{"formula": "monoclinic SiBr4", "sg": "P21/c, monoclinic", "case": "1 GPa", "xc": "r2SCAN+D3(BJ)", "electron effective mass m* [m0]": 0.70}
{"formula": "trigonal AlIn2N3", "sg": "P-3m1, trigonal", "xc": "PBEsol", "electron effective mass m* [m0]": 0.14}
{"formula": "monoclinic CdZn2SeTe2", "sg": "Cm, monoclinic", "case": "under biaxial strain of -2.4% in the (010) plane", "xc": "r2SCAN", "electron effective mass m* [m0]": 0.11}
{"formula": "tetragonal Ag2La2Si3O10", "sg": "I4/mmm, tetragonal", "xc": "PBEsol", "electron effective mass m* [m0]": 0.62}
{"formula": "cubic Na3SbS4", "xc": "PBEsol", "remark": "doubtful", "electron effective mass m* [m0]": 0.76}
{"formula": "monoclinic Ga4TeSe2S", "sg": "Cm, monoclinic", "case": "under biaxial strain of -2.4% in the (001) plane", "xc": "rev-vdW-DF2", "electron effective mass m* [m0]": 0.17}
{"formula": "orthorhombic Sc2InN3", "sg": "Immm, orthorhombic", "xc": "r2SCAN", "electron effective mass m* [m0]": 0.45}
{"formula": "alpha-Si3N4", "sg": "P31c", "measured": "Si3N4 (amorphous): electron mass 0.5 m_e (film, approximate value)", "xc": "RPBE", "electron effective mass m* [m0]": 0.68}
{"formula": "anatase HfO2", "sg": "I41/amd, tetragonal", "case": "+1% equibiaxial strain in (001), other strain components zero", "xc": "PBEsol", "electron effective mass m* [m0]": 0.59}
{"formula": "alpha-GaAsO4", "sg": "P3121, trigonal", "case": "under biaxial strain of +3% in the (11-20) plane", "xc": "PBE", "electron effective mass m* [m0]": 0.45}
{"formula": "PdTe2", "case": "ultrathin sheet", "xc": "r2SCAN", "remark": "doubtful", "electron effective mass m* [m0]": 1.19}
{"formula": "tetragonal Na2TaNbO6", "sg": "P4/mmm, tetragonal", "xc": "PBE", "remark": "doubtful", "electron effective mass m* [m0]": 0.41}
{"formula": "ZrHfO4", "sg": "I-4m2", "case": "+3% biaxial strain in the (001) plane", "xc": "PBE", "electron effective mass m* [m0]": 0.63}
{"formula": "orthorhombic Ti2N2O", "sg": "Cmc21, orthorhombic", "case": "+2% [100] uniaxial strain, lateral dimensions fixed", "xc": "PBE", "remark": "doubtful: the k-points may have missed a band edge, or a crossing of bands", "electron effective mass m* [m0]": 1.03}
{"formula": "monoclinic Zn2SbAsO7", "sg": "C2/m, monoclinic", "case": "at the lattice parameters of Zn2VAsO7", "xc": "PBEsol", "electron effective mass m* [m0]": 0.28}
{"formula": "orthorhombic SrPbTiSnO6", "sg": "Pmm2, orthorhombic", "case": "+3% equibiaxial strain in (001), other strain components zero", "xc": "LDA", "remark": "doubtful", "electron effective mass m* [m0]": 0.77}
{"formula": "orthorhombic Ba2ScNbO6", "sg": "Pmm2, orthorhombic", "case": "+2.4% equibiaxial strain in (010), other strain components zero", "xc": "r2SCAN", "remark": "doubtful", "electron effective mass m* [m0]": 1.26}
{"formula": "trigonal Cd3HgZn2Te6", "sg": "P3m1, trigonal", "xc": "PBE", "electron effective mass m* [m0]": 0.04}
{"formula": "tetragonal BaSrHf2O6", "sg": "P4/mmm, tetragonal", "case": "under biaxial strain of -0.8% in the (110) plane", "xc": "PBE", "electron effective mass m* [m0]": 0.45}
{"formula": "tetragonal PbZrO3", "sg": "P4mm, tetragonal", "case": "under biaxial strain of +3.6% in the (100) plane", "xc": "PBEsol", "electron effective mass m* [m0]": 0.34}
{"formula": "rhombohedral MgZnSi2O6", "sg": "R3, rhombohedral", "case": "-2.4% uniaxial strain parallel to [11-20]", "xc": "PBEsol", "electron effective mass m* [m0]": 0.39}
{"formula": "Mg3Al2N4", "sg": "C2/c", "case": "+2% biaxial strain in the (100) plane", "xc": "PBE", "electron effective mass m* [m0]": 0.25}
{"formula": "monoclinic SnGe2O6", "sg": "C2, monoclinic", "case": "under biaxial strain of +2.4% in the (001) plane", "xc": "r2SCAN", "electron effective mass m* [m0]": 0.41}
{"formula": "Pb2SSe", "sg": "Amm2", "xc": "LDA", "electron effective mass m* [m0]": 0.14}
{"formula": "Ba2ScTaO6", "sg": "Pmm2", "case": "-3% biaxial strain in the (010) plane", "xc": "PBEsol", "remark": "doubtful", "electron effective mass m* [m0]": 0.40}
{"formula": "ScAlBi2", "sg": "R3m", "xc": "PBEsol", "remark": "doubtful: the gap is so narrow that the bands may be inverted", "electron effective mass m* [m0]": 0.04}
{"formula": "high quartz (SiO2)", "case": "under biaxial strain of -1% in the (0001) plane", "measured": "SiO2 (amorphous): electron mass 0.5 m_e (film, tunnelling effective mass, thermally grown thin oxide, Fowler-Nordheim tunnelling)", "xc": "GLLB-SC", "electron effective mass m* [m0]": 0.56}
{"formula": "monoclinic Mg2CdZnTe4", "sg": "Pm, monoclinic", "xc": "r2SCAN", "electron effective mass m* [m0]": 0.17}
{"formula": "tetragonal BaAg2GeS4", "sg": "I-42m, tetragonal", "case": "under biaxial strain of +3% in the (001) plane", "xc": "PBE", "remark": "doubtful: the gap is so narrow that the bands may be inverted", "electron effective mass m* [m0]": 0.19}
{"formula": "trigonal CuBiNF", "sg": "P3m1, trigonal", "xc": "BLYP", "electron effective mass m* [m0]": 0.73}
{"formula": "cubic K2CuBiBr6", "sg": "Fm-3m, cubic", "xc": "PBEsol", "electron effective mass m* [m0]": 0.26}
{"formula": "rhombohedral CdSnO3", "sg": "R32, rhombohedral", "case": "under biaxial strain of +1.6% in the (11-20) plane", "xc": "PBEsol", "electron effective mass m* [m0]": 0.14}